With r2SCAN meta-GGA, we obtain for PbAsF5 (P1) an enthalpy of formation of -2.35 eV per atom.